Calculated properties

1. Mg3(BO3)2 [Pnnm], C on O's site, site 4g at 0.25 0.68 0: r²SCAN with HSE06 band edges (remark: further charges may be stable) emission width at 300 K (electron capture at charge 0) 0.80 eV
2. Ba3SrZn2W2O12 [R3m], La on Sr's site: r²SCAN with HSE06 band edges (remark: further charges may be stable) emission width at 300 K (hole capture at charge 0) 0.65 eV
3. Al7BN8 [No. 8], Ta-on-Al substitution (Ta_Al), Wyck. 4b, frac. coords. 0.34 0.24 0.17: r²SCAN with HSE06 band edges emission width at 300 K (hole capture at charge +1) 0.70 eV
4. tetragonal perovskite TiBaO3, Ru-on-Ba substitution (Ru_Ba): DD-RSH-CAM (remark: further charges may be stable; By its imaginary polar vibration the perfect crystal would distort at 0 K, and these numbers are for the undistorted form) emission width at 300 K (hole capture at charge 0) 0.66 eV
5. BaMg3(CO3)4 [R32], Ni on Mg's site: r²SCAN with HSE06 band edges (remark: further charges may be stable) emission width at 300 K (hole capture at charge -1) 0.80 eV
6. BaZrB2O6 [No. 148], N-on-O substitution (N_O): r²SCAN with HSE06 band edges emission width at 300 K (electron capture at charge 0) 0.81 eV
7. kyanite-type Al2GeO5 [No. 2], Al monovacancy (V_Al), on the 2i (0.04, 0.32, 0.3) site: r²SCAN with HSE06 band edges (remark: further charges may be stable) emission width at 300 K (electron capture at charge -2) 0.79 eV
8. c-BN, Be-on-B substitution (Be_B): DD-RSH-CAM (remark: further charges may be stable) emission width at 300 K (electron capture at charge 0) 0.48 eV
9. strontium tin oxide SrSnO3 [No. 74], Sn antisite on the Sr site (Sn_Sr): r²SCAN with HSE06 band edges (remark: further charges may be stable; The perfect crystal gains by a distortion that a defect or a carrier set off in another calculation, so it is probably unstable at 0 K, and these numbers are for the undistorted form) emission width at 300 K (hole capture at charge 0) 0.61 eV
10. Pd3P2S8 [P-3m1], interstitial H: r²SCAN+rVV10 with HSE06 band edges (remark: further charges may be stable) emission width at 300 K (hole capture at charge -1) 0.44 eV
11. zinc-blende MgSe [F-43m], Co on Mg's site: r²SCAN+rVV10 with HSE06 band edges (remark: further charges may be stable) emission width at 300 K (electron capture at charge +1) 0.34 eV
12. zinc-blende GeSi [No. 216], Au-on-Si substitution (Au_Si): r²SCAN with HSE06 band edges (remark: further charges may be stable) emission width at 300 K (hole capture at charge -1) 0.22 eV